Calculated properties

Task: estimate the ωB97X-D3(BJ) result for the protolytic elimination of HI from Hf(OH)3I + H2O to form Hf(OH)4 in the gas phase.
Answer: Hf-I distance (reacting bond in the first reactant) 2.72 Å, Hf-I Mayer bond order (reacting bond in the first reactant) 0.97, Hirshfeld charge on the Hf in the first reactant 0.78 e, H-O distance (reacting bond in the second reactant) 0.96 Å and H-O Mayer bond order (reacting bond in the second reactant) 1.00